DFT results

At the PET-OMAD-S (machine-learned potential) level, Cs2LiIrBr6 (P-3m1) (remark: without LO-TO splitting) shows a highest-frequency Γ mode without LO–TO splitting of 277 cm^-1.
According to PET-MAD-S 1.6 (machine-learned potential), SrZn2F6 (#162) (remark: without LO-TO splitting) has a highest-frequency Γ mode without LO–TO splitting of 447 cm^-1.
According to rVV10, Ti2Sn3S4Se6 (#8) (remark: without LO-TO splitting) has a highest-frequency Γ mode without LO–TO splitting of 317 cm^-1.
At the PET-MAD-S 1.6 (machine-learned potential) level, Nb2IrPd (P4/mmm) (remark: without LO-TO splitting) shows a highest-frequency Γ mode without LO–TO splitting of 237 cm^-1.
According to DFT (PBEsol), Mn5Co2 (#15) (remark: without LO-TO splitting) has a highest-frequency Γ mode without LO–TO splitting of 325 cm^-1.
According to DFT (PBEsol), SrMnIrP2 (#119) (remark: without LO-TO splitting) has a highest-frequency Γ mode without LO–TO splitting of 407 cm^-1.
At the PET-MAD-S 1.6 (machine-learned potential) level, MgAuZn2 (#119) (remark: without LO-TO splitting) shows a highest-frequency Γ mode without LO–TO splitting of 264 cm^-1.
At the DFT (PBEsol) level, BaCuSbSe3 (#11) (remark: without LO-TO splitting) shows a highest-frequency Γ mode without LO–TO splitting of 186 cm^-1.
According to SevenNet-l3i5 (machine-learned potential), In5Te2Se2S (#160) (remark: without LO-TO splitting) has a highest-frequency Γ mode without LO–TO splitting of 132 cm^-1.
At the DFT (PBEsol) level, CoPdNi2 (#160) (remark: without LO-TO splitting) shows a highest-frequency Γ mode without LO–TO splitting of 307 cm^-1.
According to DFT (PBEsol), Au3In2Sb (#63) (remark: without LO-TO splitting) has a highest-frequency Γ mode without LO–TO splitting of 178 cm^-1.
According to DFT (PBEsol), Hf5Co4Pd (#123) (remark: without LO-TO splitting) has a highest-frequency Γ mode without LO–TO splitting of 178 cm^-1.
At the DFT (PBEsol) level, TaMoB (#63) (remark: without LO-TO splitting) shows a highest-frequency Γ mode without LO–TO splitting of 620 cm^-1.
At the SevenNet-l3i5 (machine-learned potential) level, ZrTiAs2Te2 (Imm2) (remark: without LO-TO splitting) shows a highest-frequency Γ mode without LO–TO splitting of 253 cm^-1.
At the PET-OMat-S (machine-learned potential) level, W2RuPt (#139) (remark: without LO-TO splitting) shows a highest-frequency Γ mode without LO–TO splitting of 227 cm^-1.
According to rVV10, Mo4S5Se2Te (#6) (remark: without LO-TO splitting) has a highest-frequency Γ mode without LO–TO splitting of 416 cm^-1.
According to DFT (PBEsol), CsPb2F5 (#139) (remark: without LO-TO splitting) has a highest-frequency Γ mode without LO–TO splitting of 314 cm^-1.
According to DFT (PBEsol), ZnSn2Bi (R3m) (remark: without LO-TO splitting) has a highest-frequency Γ mode without LO–TO splitting of 150 cm^-1.
According to PET-OMat-S (machine-learned potential), MgCo3Al2 (#123) (remark: without LO-TO splitting) has a highest-frequency Γ mode without LO–TO splitting of 381 cm^-1.
According to DFT (PBEsol), Ge9C (#8) (remark: without LO-TO splitting) has a highest-frequency Γ mode without LO–TO splitting of 618 cm^-1.
At the Stillinger-Weber (force field) level, Hg3SSe2 (Cmc21) (remark: without LO-TO splitting) shows a highest-frequency Γ mode without LO–TO splitting of 338 cm^-1.
At the rVV10 level, Hf3TiBi4 (#59) (remark: without LO-TO splitting) shows a highest-frequency Γ mode without LO–TO splitting of 207 cm^-1.
At the DFT (PBEsol) level, AgCuAu2Sn2 (#67) (remark: without LO-TO splitting) shows a highest-frequency Γ mode without LO–TO splitting of 184 cm^-1.
According to DFT (PBEsol), Nb6WPd (I4/mmm) (remark: without LO-TO splitting) has a highest-frequency Γ mode without LO–TO splitting of 240 cm^-1.